Simulation summary

| Compound | Symmetry | System | Method | Result |
|---|---|---|---|---|
| hexagonal URhGa | P$\bar{6}$2m | - | r²SCAN | density 12.1 g/cm³ |
| orthorhombic RbCu$_{2}$H$_{3}$ | Cmcm | - | r²SCAN | distance to the next valence band 0.00 eV |
| hexagonal Mg$_{3}$RhCu$_{2}$In$_{3}$ | P$\bar{6}$2m | - | r²SCAN | shear modulus 31.5 GPa; Young's modulus 83.1 GPa; Poisson ratio 0.32; density 6.67 g/cm³; hydrostatic bulk modulus 74.6 GPa; universal anisotropy index 0.33 |
| tetragonal Ca$_{2}$NiAsN | P4/mmm | - | r²SCAN | reflectance (450 nm) 50 %; reflectance (550 nm) 49 %; reflectance (633 nm) 46 %; reflectance (650 nm) 46 % |
| monoclinic Ba$_{2}$BiPdO$_{6}$ | C2/m | - | r²SCAN | elastic constant (C46) 8.3 GPa |
| orthorhombic CsCuSe$_{4}$ | P2$_{1}$2$_{1}$2$_{1}$ | - | r2SCAN+rVV10 shifted to the HSE06 gap | refractive index at long wavelengths 2.70; electronic permittivity 7.27; refractive index at 589 nm 3.40; birefringence at long wavelengths 0.755; birefringence at 589 nm 1.663; onset of direct absorption at 1 per μm 2.00 eV |
| monoclinic Sn$_{5}$O$_{6}$ | P2$_{1}$/c | 119Sn Mössbauer spectrum | r2SCAN+rVV10 | mean isomer shift against CaSnO3 or SnO2 2.08 mm/s |
| rhombohedral Cs$_{2}$K$_{2}$BeAs$_{2}$ | R$\bar{3}$m | - | HSE06 | computed least direct gap 1.98 eV; computed band gap with spin-orbit coupling 1.73 eV |
| C12H22N4O10 | P-1 | - | r2SCAN+rVV10 shifted to the HSE06 gap | refractive index at long wavelengths 1.61; electronic permittivity 2.59; refractive index at 589 nm 1.63; birefringence at long wavelengths 0.156; birefringence at 589 nm 0.165; Abbe number 52 |
| hexagonal RbPbIO$_{6}$ | P6$_{3}$22 | - | r²SCAN | electrons per atom (filled shells, I 5p) 1.5; band centre from the valence band top (filled shells, I 5p) -5.51 eV; electrons per atom (filled shells, O 2p) 4.9; band centre from the valence band top (filled shells, O 2p) -1.96 eV |
| orthorhombic Zr$_{3}$Co$_{2}$Ru | Cmmm | - | r²SCAN | mean interband ε2 from 800 to 2500 nm 21 |
| tetragonal Ag$_{2}$InF$_{6}$ | P4$_{2}$/mnm | - | r²SCAN | site moments (Ag) 0.33 μB |